{"compound": "reactant complex of the gas-phase protolysis MnCp2 + N2H4 → Mn(NH2NH)Cp + CpH", "system": "sextet", "method": "ωB97X-D3(BJ)", "r_H–C (bond formed during the reaction) [Å]": 2.59, "Mayer bond order of the H–C bond formed in the reaction": 0.03}
{"compound": "the gas-phase abstraction CoCl2 + H → CoCl + HCl", "method": "transition-state theory with Eckart tunneling on PW6B95-D3(BJ)//ωB97X-D3(BJ)", "remark": "not checked against measurements; in ωB97M-V at 300 °C it's limited by collisions, so only an upper bound; overstated, as the saddle lies below the reactants", "log₁₀ of the second-order rate constant (cm³ molecule⁻¹ s⁻¹) in the infinite-pressure limit at 100 °C": -8.7, "log₁₀ of the second-order rate constant (cm³ molecule⁻¹ s⁻¹) in the infinite-pressure limit at 200 °C": -8.6, "log₁₀ of the second-order rate constant (cm³ molecule⁻¹ s⁻¹) in the infinite-pressure limit at 300 °C": -8.6, "log₁₀ of the second-order rate constant (cm³ molecule⁻¹ s⁻¹) in the infinite-pressure limit at 400 °C": -8.5}
{"compound": "a C vacancy near the interface of SiO2 on the polar faces of 4H-SiC", "system": "3.1 Å into the 4H-SiC from interface 2, the C face, (000-1), of 4H-SiC against SiO2, at a site bonded to 4 Si", "method": "HSE", "remark": "one site in one model; this method missed its lab check", "vertical -1-to--2 level measured from the valence band maximum of 4H-SiC [eV]": 3.47, "relaxation energy after the vertical transition from charge -1 to -2 [eV]": 0.70, "vertical -2-to--1 level measured from the valence band maximum of 4H-SiC [eV]": 2.08, "relaxation energy after the vertical transition from charge -2 to -1 [eV]": 0.69, "mass-weighted displacement ΔQ between charge states -1 and -2 [amu^½ Å]": 3.5}
{"compound": "rutile polymorph of TiO2", "system": "(001) film strained 25% of the way to the lattice of RhO2, space group P42/mnm, the ideal rutile cell's axes a ≤ b", "method": "r²SCAN+rVV10", "remark": "not checked against measurements", "unit-cell dimension a [Å]": 4.556, "lattice parameter b [Å]": 4.556, "unit-cell edge length c [Å]": 2.963, "cell volume per formula unit [Å^3]": 30.75}
{"compound": "glassy InGaZnO4", "system": "O atom (bonded to 2 In and 1 Ga; 3.10 Å from the defect) at an O vacancy holding two H (charge +2; as one H on metal and a hydroxyl; the missing O was bonded to 3 In and 1 Zn; nearest metals In at 1.8 Å, Zn at 2.0 Å, In at 2.4 Å, In at 2.6 Å and Ga at 3.5 Å)", "method": "r²SCAN", "remark": "such values missed their lab check; a learned potential made the glass; includes a lasting rearrangement of the glass", "¹⁷O quadrupolar coupling constant C_Q [MHz]": 5.82, "η_Q": 0.09}
{"compound": "4H-silicon carbide", "space_group": "P6_3mc", "system": "complex formed by boron incorporated on the silicon sublattice and a vacancy on the carbon sublattice (B_Si–V_C), 4H polytype, charge 0, spin 1/2, on the hexagonal site of C and the quasi-cubic site of Si, about Cs symmetry, nucleus: Si with 3 C at 1.88 Å, with the most spin", "method": "PBEsol on HSE06 geometries", "Voronoi spin population of the atom [electrons]": 0.345}
{"compound": "gaseous Zr(SH)⁻", "system": "singlet, rearranged, anion of: (sulfanyl)zirconium", "method": "ωB97X-D3(BJ)", "Hirshfeld charge of the zirconium atom [e]": -0.14}
{"compound": "hydroxylated monoclinic ZrO2(-111) with 4.5 bridging OH nm⁻²", "system": "reaction [C4H8O]H* + Hf(NMe2)4 → [C4H8O]Hf(NMe2)3* + HNMe2 (Hf(NMe2)4 = tetrakis(dimethylamido)hafnium) at a full inhibitor layer of butanal (bound by butanal + H* → C4H9O*; 3.0 per nm²), less one molecule per cell,, 1.33 nm² cell", "method": "ωB97M-V//r²SCAN+rVV10", "remark": "not checked against measurements; an unconfirmed saddle", "transition-state energy relative to the separated reactants [eV]": -0.93, "E_a from the adsorbed state [eV]": 1.57}
{"compound": "ZrO2 in the tetragonal P42/nmc structure with Y replacing 12.5% of the cations and F replacing 6.25% of the anions", "system": "stress-free, one quasi-random Zr28Y4O60F4 cell", "method": "HSE", "remark": "not checked against measurements; the tetragonal cell is distorted, and is tetragonal only on average", "calculated E_g (counting any defect levels) [eV]": 5.80}
{"compound": "reactant complex of the gas-phase oxidative addition Rh(C2H4)(acac) + Si2H6 → Rh(C2H4)(SiH3)2(acac)", "system": "singlet; acac: acetylacetonate", "method": "ωB97M-V//ωB97X-D3(BJ)", "remark": "not checked against measurements", "enthalpy relative to the separated reactants at 298 K [kJ/mol]": -160.2}
{"compound": "gaseous MgH2", "system": "name: magnesium dihydride", "method": "binary-encounter-Bethe (BEB) theory on Hartree-Fock orbitals with an ωB97M-V threshold", "remark": "not checked against measurements", "Maxwellian electron-impact ionization rate coefficient at T_e = 2 eV [m³/s]": 2.8e-16, "Maxwellian electron-impact ionization rate coefficient at T_e = 3 eV [m³/s]": 2e-15, "Maxwellian electron-impact ionization rate coefficient at T_e = 5 eV [m³/s]": 1.1e-14, "Maxwellian electron-impact ionization rate coefficient at T_e = 10 eV [m³/s]": 4.4e-14}
{"compound": "glassy In2O3", "system": "O atom (of a hydroxyl; neighbours In at 2.18 Å (which has 5 O), In at 2.20 Å (6 O), In at 2.25 Å (5 O); H at 0.972 Å; 0.97 Å from the defect) at interstitial H (charge +1; as a hydroxyl; nearest metals In at 2.6 Å, In at 2.6 Å, In at 2.7 Å, In at 3.1 Å and In at 3.3 Å), 1 eV broadening, energy scale calibrated to ZnO's measured peak", "method": "LAK with a full core hole on r²SCAN geometries", "remark": "such values missed their lab check; a learned potential made the glass", "oxygen K-edge XAS onset (0.25 Mb cross-section threshold) [eV]": 533.69, "O K-edge XAS intensity-weighted average energy (IWAE, 528–548 eV) [eV]": 539.18, "O K-edge XAS peak position (1st of 4 peaks) [eV]": 535.3, "energy of the 2nd of 4 peaks in the O K-edge XANES [eV]": 537.8, "energy of the 3rd of 4 absorption maxima at the oxygen K edge [eV]": 539.3, "E_peak (O K-edge XAS, peak 4 of 4) [eV]": 546.8}
{"compound": "interstitial C at the asymmetric 52.2° grain boundary (3 -4 0)/(2 -11 10) (Σ75) in fcc Cu", "system": "site ranked 2 of 70 from the most stable by a learned potential, 1.04 solute atoms per nm²", "method": "PBEsol + Landauer transport", "remark": "the same calculation in r2SCAN missed its lab check on pure metals' clean boundaries", "additional specific resistance due to the solute [fΩ m²]": 0.095, "resistance-area product [fΩ m²]": 0.290, "mean reflection coefficient for electrons [%]": 25.3, "specific Landauer conductance (per unit area) [×10¹⁵ S/m²]": 0.8732}
{"compound": "Si(001)(2×1)-H", "system": "band of the scissor of BH2 bonded to Ge and Si (one mode per cell) at the reacting site after the step BH3(g) + H* → BH2* + H2(g) (at a surface Ge atom next to Si), 2.4 nm² cell", "method": "GGA-PBEsol", "remark": "not checked against measurements; the product may have lower forms", "infrared intensity per cell for polarization perpendicular to the surface [km/mol]": 5.3}
{"compound": "amorphous MoO3, OH coverage 4.1 nm⁻² (native MoOx model)", "system": "MoCl5 adsorbed on a full inhibitor layer of 3-hexyne (bound by hexyne + H* → C6H11*; 2.7 per nm²), 1.46 nm² cell", "method": "HSE06-D3(BJ)//r²SCAN+rVV10", "remark": "not checked against measurements; one patch of a glass that a learned potential made", "energy change on adsorption of the intact molecule (negative if bound) [eV]": -0.68}
{"compound": "gas-phase reaction Ge(NHMe)4 → Ge(NHMe)3 + NHMe", "method": "a collision-limit estimate on r²SCAN-D4//PBE0-D3(BJ)", "remark": "not checked against measurements", "log10 of an upper bound on the high-pressure rate constant in s⁻¹ at 200 °C": -12.7, "log10 of an upper bound on the high-pressure rate constant in s⁻¹ at 300 °C": -7.0, "log10 of an upper bound on the high-pressure rate constant in s⁻¹ at 400 °C": -3.0}
{"compound": "bare Ge(100), with buckled dimers (p(2×2))", "system": "C atom (in C2H6N; bonded to 3 H and N; one of 2 alike) of the adsorbed product of the step SiMe3(NMe2) → SiMe3* + NMe2*, coverage 0.78 per nm²", "method": "r²SCAN ΔSCF on r²SCAN+rVV10 geometries", "remark": "its lab check passed, but had no case like this; the product may have lower forms", "C 1s XPS binding energy referred to the vacuum level of the surface before adsorption and calibrated to a single measured peak [eV]": 289.81}
{"compound": "carbon–niobium neutral-atom pair in isolation", "system": "lowest electronic state found, relative to the separate atoms", "method": "scalar-relativistic r²SCAN", "remark": "not checked against measurements", "interatomic potential energy U(r) at r = 0.4 Å [eV]": 991.5, "interatomic potential energy U(r) at r = 0.45 Å [eV]": 717.0, "interatomic potential energy U(r) at r = 0.5 Å [eV]": 531.8, "interatomic potential energy U(r) at r = 0.6 Å [eV]": 307.6, "interatomic potential energy U(r) at r = 0.7 Å [eV]": 180.7, "interatomic potential energy U(r) at r = 0.8 Å [eV]": 104.9}
{"compound": "Zn_4/m-HfO2(-111) (clean surface)", "system": "lowest flat-lying form", "method": "r²SCAN+rVV10", "minimum Zn–Zn distance within the cluster [Å]": 2.41, "shortest interatomic distance to O in the surface [Å]": 1.94, "net Bader charge of the cluster [e]": 0.35, "cluster net spin magnetic moment from Hirshfeld analysis [Bohr magnetons]": 0.0, "E_adh, frozen free-cluster reference (positive = bound) [eV]": 2.98}
{"compound": "reaction Ta((CH3)3CN)(N(CH3)2)3* → Ta(CH3C(CH2)(CH3)N)(N(CH3)2)3* + H* on Al-terminated Al3Ta(110)", "method": "RPBE//rev-vdW-DF2", "apparent activation energy relative to the gas-phase reactant [eV]": 1.82}
{"compound": "SiClI2 adsorbed on Si/Ti-terminated Ti5Si3(0001)", "method": "rev-vdW-DF2", "remark": "the program warned about an electronic state; some starts fell apart, so it may be short-lived", "Bader net charge Q_ads [e]": -0.92, "change in work function due to adsorption of one adsorbate per 1.44 nm² [eV]": -0.01, "highest adsorbate normal-mode frequency (harmonic approximation) [cm⁻¹]": 396}
{"compound": "Y-doped layered hexagonal Al0.75Sc0.25N (2.08% of cation sites, layers held flat)", "system": "stress-free, one quasi-random Al35Sc12YN48 cell", "method": "r²SCAN+rVV10", "effective coordination number of N": 4.6, "mean bond length of nitrogen atoms [Å]": 2.002}
{"compound": "an isolated pair of neutral K and Br atoms", "system": "lowest electronic state found, positive if the Br end is positive", "method": "scalar-relativistic r²SCAN", "electric dipole moment μ(r = 1.1 Å) [D]": -0.09, "electric dipole moment μ(r = 1.2 Å) [D]": 0.37, "electric dipole moment μ(r = 1.3 Å) [D]": 0.52, "electric dipole moment μ(r = 1.4 Å) [D]": -0.65, "electric dipole moment μ(r = 1.5 Å) [D]": -0.40, "electric dipole moment μ(r = 1.6 Å) [D]": -2.47}
{"compound": "additional sodium atom in the amorphous CaMgSi2O6 matrix", "system": "Fermi level at mid-gap", "method": "PBEsol on r²SCAN geometries", "remark": "not checked against measurements; a learned potential made the glass", "energetically favoured charge state [e]": 1}